First-principles data

Within r2SCAN meta-GGA, tetragonal NbNaKOF₅ [P4/nmm] is found to have a calculated Kane energy at the minimum direct band gap of 0.00 eV.
Within r2SCAN meta-GGA, orthorhombic BiLiSiO₄ [Pnma] is found to have a calculated Kane energy at the minimum direct band gap of 0.00 eV.
monoclinic W₂Ba₃O₉ [C2/c] (gap: HSE06, wavelength: 589, thickness: 500) was studied in r2SCAN meta-GGA, where its calculated Kane energy at the minimum direct band gap equals 0.23 eV.
Within r2SCAN meta-GGA, hexagonal Ta₇BiO₁₉ [P-6c2] is found to have a calculated Kane energy at the minimum direct band gap of 0.16 eV.
Within r2SCAN meta-GGA, rhombohedral AuSiP [R3m] (gap: own, wavelength: 589, thickness: 500) is found to have a calculated Kane energy at the minimum direct band gap of 4.19 eV.
Within r2SCAN meta-GGA, orthorhombic RbSb [P2₁2₁2₁] is found to have a calculated Kane energy at the minimum direct band gap of 0.76 eV.
Within r2SCAN+rVV10, triclinic CsAs₂Te₄ [P1] is found to have a calculated Kane energy at the minimum direct band gap of 0.51 eV.
Within r2SCAN+U, rhombohedral MoV₃O₆ [R3] (gap: HSE06, wavelength: 589, thickness: 50) is found to have a calculated Kane energy at the minimum direct band gap of 0.00 eV.
Cd2Sn2AsP3 [C2] was studied in r2SCAN meta-GGA, where its calculated Kane energy at the minimum direct band gap equals 3.95 eV.
monoclinic ordered CuGaTe₀.₅S₁.₅ [C2] (gap: HSE06, wavelength: 589, thickness: 500) was studied in r2SCAN+rVV10, where its calculated Kane energy at the minimum direct band gap equals 1.71 eV.
chalcopyrite magnesium silicon arsenide was studied in r2SCAN meta-GGA, where its calculated Kane energy at the minimum direct band gap equals 0.00 eV.
trigonal RhAgRb₂Br₆ [P-3m1] was studied in r2SCAN+rVV10, where its calculated Kane energy at the minimum direct band gap equals 0.00 eV.
Within r2SCAN+rVV10, monoclinic AlInTe₃ [Cc] is found to have a calculated Kane energy at the minimum direct band gap of 2.50 eV.
Within r2SCAN meta-GGA, orthorhombic ordered Mg₀.₅Zn₀.₅O [Pna2₁] is found to have a calculated Kane energy at the minimum direct band gap of 5.72 eV.
Within r2SCAN+U, rhombohedral FeCu₃Na₄O₈ [R-3m] is found to have a calculated Kane energy at the minimum direct band gap of 0.00 eV, a calculated absorption onset relative to the band gap of 0.66 eV, a Δn at 589 nm of 0.285 and a 589 nm refractive index of 3.30.
Within r2SCAN+U, spinel MnFe2O4 [Fd-3m] (gap: HSE06, wavelength: 589, thickness: 30) is found to have a calculated Kane energy at the minimum direct band gap of 0.03 eV.
Within r2SCAN+U, CrVO4-type titanium(III) phosphate (gap: HSE06, wavelength: 193, thickness: 500) is found to have a calculated Kane energy at the minimum direct band gap of 0.00 eV.
scheelite-type SrMoO4 [I41/a] was studied in r2SCAN meta-GGA, where its calculated Kane energy at the minimum direct band gap equals 0.00 eV.
Within r2SCAN meta-GGA, monoclinic BiLuSrBaO₆ [Pc] (gap: HSE06, wavelength: 302, thickness: 500) is found to have a calculated Kane energy at the minimum direct band gap of 1.74 eV.
Within r2SCAN meta-GGA, orthorhombic SnSr₂ [Pnma] is found to have a calculated Kane energy at the minimum direct band gap of 0.00 eV.
Within r2SCAN meta-GGA, CuAlSnS4 [Imma] (gap: HSE06, wavelength: 589, thickness: 500) is found to have a calculated Kane energy at the minimum direct band gap of 0.85 eV.
Within r2SCAN+rVV10, rhombohedral Sb₂Te₂S [R-3m] is found to have a calculated Kane energy at the minimum direct band gap of 1.09 eV.
When MnMoO4 (C2/m) is measured, the refractive index is 2.11 (mean index, strongly birefringent). Within r2SCAN+U, α-manganese molybdate is found to have a calculated Kane energy at the minimum direct band gap of 0.00 eV, a calculated absorption onset relative to the band gap of 0.14 eV, a Δn at 589 nm of 0.091 and a 589 nm refractive index of 2.29.
Within r2SCAN meta-GGA, trigonal CaMg₂N₂ (calcium magnesium nitride) [P-3m1] (gap: HSE06, wavelength: 405, thickness: 500) is found to have a calculated Kane energy at the minimum direct band gap of 4.03 eV.